Calculated properties

| Formula | Symmetry | Theory | Thermodynamic critical field at 0 K [mT] |
|---|---|---|---|
| ZrPtAl | P$\bar{6}$2m, #189 | derived from r2SCAN and from Eliashberg theory (on PBEsol's linear response) | 27 |